Compound  Symmetry  Theory  Result
MoTe6Ti2  C2/m, monoclinic  r²SCAN+rVV10  sizes of spin moments (with spin-orbit coupling, Mo) 1.61 μB
ZrPdAuAl  P63mc  r²SCAN  elastic constant (C11) 244 GPa; elastic constant (C12) 125 GPa; elastic constant (C13) 96.1 GPa; elastic constant (C33) 282 GPa; elastic constant (C44) 56.2 GPa
LaMnCrO6  P-31c  r²SCAN+U shifted to the HSE06 gap  calculated onset above band gap 0.19 eV; onset of direct absorption at 10 per μm 2.39 eV; direct absorption at 589 nm 0.00 per μm; efficiency of an ideal solar cell 0.5 μm thick by direct absorption 17.2 %
CrO2F2  P21/c  r²SCAN+rVV10 shifted to the HSE06 gap  refractive index at 589 nm (at 30° from c) 1.92; refractive index at 589 nm (at 26° from a) 2.06; refractive index at 589 nm (along b) 2.23
Bi2FeGaO6  Cm, monoclinic  GW (G₀W₀@r²SCAN)  calculated band gap 3.24 eV
BiCaRb  P4/nmm, tetragonal  r²SCAN+rVV10  mean electron mass 0.19 electron masses
AgHfTi2  P4/mmm, tetragonal  r²SCAN  plasma frequency 2.20 eV; rms Fermi velocity 2.34 ×10⁵ m/s; resistivity times mean free path 26.7 ×10⁻¹⁶ Ω m²; lowest plasma frequency 2.19 eV; highest plasma frequency 2.20 eV; resistivity times mean free path along best axis 24.4 ×10⁻¹⁶ Ω m²
Cr2MnNa3O6  C2/m, monoclinic  r²SCAN+U  electrons per atom (filled shells, Mn 3d) 4.9; band centre from the valence band top (filled shells, Mn 3d) -3.91 eV; electrons per atom (filled shells, Cr 3d) 4.1; band centre from the valence band top (filled shells, Cr 3d) -2.49 eV; electrons per atom (filled shells, O 2p) 5.1; band centre from the valence band top (filled shells, O 2p) -3.62 eV
L10 CrPt  P4/mmm, tetragonal  r²SCAN  electrons per atom (filled shells, Cr 3d) 4.9; band centre from the Fermi level (filled shells, Cr 3d) -2.00 eV; electrons per atom (filled shells, Pt 5d) 8.9; band centre from the Fermi level (filled shells, Pt 5d) -3.91 eV
NiTe2V  Cmce, orthorhombic  r²SCAN+rVV10  electrons per atom (filled shells, Te 5p) 4.3; band centre from the Fermi level (filled shells, Te 5p) -3.56 eV
Cl4CuGaP2  Ccce, orthorhombic  r²SCAN+rVV10  electron mass within layers 12 m_e; electron density of states mass 8.9 m_e; effective density of conduction states at 300 K 6.6e+20 per cm³; distance to the next conduction band 0.00 eV; hole mass 39 m_e; hole mass within layers 40 m_e
RbMnAlTe3  Cmcm  r²SCAN+rVV10  net moment 0.00 μB per atom